Simulation summary

When the (55-1)/(117)[1-10] Σ3 asymmetric tilt GB in CsCl-structured RhAl is calculated with r2SCAN, the largest interstitial void radius, measured to the nearest nucleus is 2.09 Å.
When the asymmetric 39° grain boundary (2 -1 2)/(3 -7 14) in C11b MoSi2 is calculated with r2SCAN (remark: a lower structure may exist), the largest interstitial void radius (void center to nearest nucleus) is 2.61 Å.
We ran r2SCAN on the Σ3 (110) twist grain boundary in fcc Cu (remark: a lower structure may exist) and found that its largest interstitial void radius, measured to the nearest nucleus is 1.78 Å.
When the Σ3 (55-4)/(-1-18) [1-10] asymmetric tilt GB in bcc Nb is calculated with r2SCAN, the largest interstitial void radius, measured to the nearest nucleus is 2.00 Å.
We ran r2SCAN on the extrinsic stacking fault on (1 1 1) with displacement vector 1/6[1 1 -2] on each of two planes in fcc Rh and found that its largest interstitial void radius (void center to nearest nucleus) is 1.90 Å.
We ran r2SCAN on the Σ5 (001) twist grain boundary in bcc Mo and found that its largest interstitial void radius, measured to the nearest nucleus is 2.09 Å.
We ran r2SCAN on the Σ3 (552)/(112) [1-10] asymmetric tilt GB in bcc Ta (remark: may depend on the cell's size) and found that its largest interstitial void radius, measured to the nearest nucleus is 2.09 Å.
When the (101)[010] symmetric tilt grain boundary in β-Sn is calculated with r2SCAN (remark: r2SCAN puts another bulk phase lower), the largest interstitial void radius, measured to the nearest nucleus is 2.57 Å.